{"compound": "breaking of the germanium–oxygen bond of GeF3-OSiH3, a cluster mimicking the oxide formed from SiGe, by the F⁻ ion in water", "system": "3 additional explicit waters, etchant concentration 1 mol/L, associative mechanism, alternative to the lowest-energy path located", "method": "r2SCAN-D4/SMD//B3LYP-D4", "remark": "this method missed its lab check; rough, as a constrained structure stands in for a saddle", "Gibbs energy barrier at 25 °C (largest rise from the reactants or any minimum reached first) [kJ/mol]": 43.0}
{"compound": "a free-standing (010) film of 6 cation layers cut from monoclinic (P21/c) Hf0.5Zr0.5O2", "system": "Hf and Zr in alternate planes, with 1 HF taken up on each face per 27 Å² cell", "method": "PBEsol on r2SCAN+rVV10 geometries", "remark": "not checked against measurements; sensitive to the arrangement of H", "magnitude of the difference between its faces' vacuum levels [eV]": 0.01}
{"compound": "single Ir adatom at an Ta-substituted A-type step of Ir(111), with every second edge atom replaced by Ta", "method": "transition-state theory on r2SCAN+rVV10", "remark": "this method missed its lab check on barriers; the added element's arrangement is assumed", "rate per path of hopping along the step's foot (25 °C) [s⁻¹]": 3.6e-11, "rate per path of hopping along the step's foot (100 °C) [s⁻¹]": 1.6e-06, "rate per path of hopping along the step's foot (250 °C) [s⁻¹]": 0.30, "rate per path of hopping along the step's foot (400 °C) [s⁻¹]": 250}
{"compound": "gas-phase reaction Si(nPr)(OMe)3 + NH3 → Si(nPr)(NH2)(OMe)2 + MeOH", "method": "r2SCAN-D4//PBE0-D3(BJ)", "remark": "not checked against measurements; the barrier from the reactants' complex may be much higher", "activation enthalpy at 298 K (one step, from separated reactants) [kJ/mol]": 110.1}
{"compound": "mono-H-terminated Si(100)-(2×1) (one H bonded to each dimer atom) following adsorption of 0.8 HF per nm²", "system": "1.18 nm² surface cell", "method": "HSE06//r2SCAN+rVV10", "remark": "a rebuilt layer, which a real surface needn't reach; r2SCAN+rVV10 missed its lab check on level shifts", "shift of the vacuum level from the unmodified surface (against the potential deep in the slab) [eV]": 0.17}
{"compound": "O interstitial in amorphous Ga-Zn-O (Ga:Zn = 1:2)", "system": "incorporated as peroxide when the defect charge is 0, one O forming bonds of 1.92 and 2.08 Å to Zn, the other of 1.88 Å to Ga and 2.03 Å to Zn, Fermi level at the CB minimum, chemical potential set by ½O2", "method": "DD-PBE0", "remark": "a learned potential made the glass; not checked against measurements, and a related check on crystals missed; one site in one model; includes a lasting rearrangement of the glass", "formation energy (charge -2) [eV]": -2.79}
{"compound": "the Pd vacancy on Pd/Si-terminated Fe2P-type Pd2Si(11-21)", "system": "top atoms shifted to the lowest form found in the cut's own cell", "method": "r²SCAN", "remark": "not checked against measurements; the crystal distorts easily, so it may depend on the cell", "effective formation energy (against the bulk, stoichiometric crystal at 300 °C) [eV]": 0.67}
{"compound": "amorphous Si3N4 with surface densities of 4.3 NH2 and 4.3 NH per nm²", "system": "reaction N-H* + HfCl4 → N-HfCl3* + HCl at a full inhibitor layer of butanal (bound by butanal → C4H8O*; 0.9 per nm²), 1.16 nm² supercell", "method": "HSE06-D3(BJ)//r2SCAN+rVV10", "remark": "not checked against measurements; its edge-sharing tetrahedra may be unusually reactive; one patch of a glass that a learned potential made; the slab has a lower form", "reaction energy (from the separated reactants to the adsorbed products) [eV]": -1.45, "reaction energy (from the separated reactants to the separated products) [eV]": -1.00}
{"compound": "amorphous HfO2 with 6.7 OH/nm²", "system": "reaction O-H* + Hf(MeCp)2Me(OMe) → O-Hf(MeCp)2Me* + MeOH (Hf(MeCp)2Me(OMe) = methoxo(methyl)bis(methylcyclopentadienyl)hafnium) at a full inhibitor layer of butylphosphonic acid (bound by BuPO3H2 + OH* → PC4H10O3* + H2O; 3.3 per nm²), less one molecule per cell,, 1.19 nm² supercell", "method": "HSE06-D3(BJ)//r2SCAN+rVV10", "remark": "not checked against measurements; from a constrained structure, not a true saddle; one patch of a glass that a learned potential made", "transition-state energy (relative to the separated reactants) [eV]": -0.33, "activation barrier (from the adsorbed state) [eV]": 0.95, "shift of the transition-state energy by the inhibitor (inhibited less uninhibited surface, each at its best site) [eV]": 0.52}
{"compound": "OH-terminated m-ZrO2(-111) (4.5 bridging OH nm⁻²)", "system": "N atom (in C9H17N2O3Zr; bonded to 2 C and Zr, and to Zr of the surface; one of 2 alike) of the adsorbed product of the step O-Zr(C5H5)(NMe2)2* + O3 → O-Zr(NMe2)2(C5H5O3)* (earlier: ZrCp(NMe2)3 binds at O-H and loses NMe2 as HNMe2), 0.75 nm⁻² coverage", "method": "PBEsol ΔSCF on r2SCAN+rVV10 geometries", "remark": "its lab check passed, but had no case like this; the product may have lower forms", "core-level N 1s binding energy (from the vacuum level of the adsorbate-free surface, calibrated to one measured line) [eV]": 402.74}
{"compound": "second intermediate in the aqueous cleavage of the Si-N bond of Si(NHSiH3)2F-NHSiH3 (a cluster model of silicon nitride) by water", "system": "3 further explicit waters, in pure water, associative path; at this point: adduct", "method": "ωB97M-V/SMD//B3LYP-D4", "Si-N Wiberg bond order (bond to the leaving group)": 0.43, "intrinsic atomic orbital charge on the central Si [e]": 1.79, "intrinsic atomic orbital charge on the leaving N [e]": -0.94, "Si-O Wiberg bond order (new bond)": 0.66}
{"compound": "amorphous InGaZnO4 of low density (4.75 g/cm³)", "system": "In atom (with a share of the trapped electrons; neighbours O at 2.14, 2.18, 2.19 and 2.19 Å; nearest metal Ga at 2.64 Å; 2.55 Å from the defect) at an O vacancy holding one H (charge -1; as H on metal; the missing O was bonded to 1 In, 1 Ga and 2 Zn; nearest metals Zn at 1.7 Å, Ga at 2.0 Å, Zn at 2.3 Å, In at 2.5 Å and Zn at 3.2 Å)", "method": "LAK ΔSCF on r2SCAN geometries", "remark": "not checked against measurements; a learned potential made the glass; it may ionize in a larger cell; metals trap two of the electrons, and in HSE06 such forms are almost never as stable as charge +1; without the cell's charged background, about 0.2 eV higher per unit of positive charge", "core-level In 3d binding-energy shift (relative to its element's mean in the defect-free film) [eV]": -1.00}
{"compound": "4H-SiC", "space_group": "P63mc", "system": "Cl on C's site next to a vacancy of C, on the hexagonal site of C and the hexagonal site of C, net spin 0 μB at charge +1 and 1 μB at charge 0", "method": "r²SCAN", "remark": "such values missed their lab check", "relaxation energy (charge +1, from the geometry of charge 0) [eV]": 0.70, "Huang Rhys factor (charge +1, from the geometry of charge 0)": 13, "effective phonon energy (charge +1, along the +1/0 configuration coordinate) [meV]": 52, "relaxation energy (charge 0, from the geometry of charge +1) [eV]": 0.45, "Huang Rhys factor (charge 0, from the geometry of charge +1)": 8.5, "effective phonon energy (charge 0, along the +1/0 configuration coordinate) [meV]": 46}
{"compound": "reaction Mo((CH3)3CN)2(N(CH3)2)2* → Mo(CH3C(CH2)(CH3)N)((CH3)3CN)(N(CH3)2)2* + H* on Mo/N-terminated β-Mo2N(001)", "method": "rev-vdW-DF2", "remark": "this method missed its lab check; the program warned about an electronic state", "activation barrier from the adsorbed reactant [eV]": 0.73, "energy of the transition state relative to the gas-phase reactant [eV]": -4.73}
{"compound": "non-crystalline SiO2 of normal mass density from a bond-switching simulation", "system": "one H2 molecule, at rest in the lowest-energy site of one cell, centered 3.06 Å from the nearest atom of the pristine glass, shortest contact H–O 2.77 Å", "method": "r2SCAN+rVV10", "remark": "the glass is a bond-switching model", "Bader charge of the molecule [e]": 0.00, "bond length in the molecule [Å]": 0.746, "largest displacement of an atom of the glass [Å]": 0.03, "strain energy of the glass [eV]": 0.00}
{"compound": "gaseous MoCl5(NMe3)⁻", "system": "triplet, anion of: pentachloro(trimethylamine)molybdenum", "method": "PBE0-D3(BJ)//ωB97X-D3(BJ)", "remark": "the singlet is spin-contaminated, so the true gap is probably about twice this", "electronic energy of the singlet relative to the triplet [eV]": 0.36}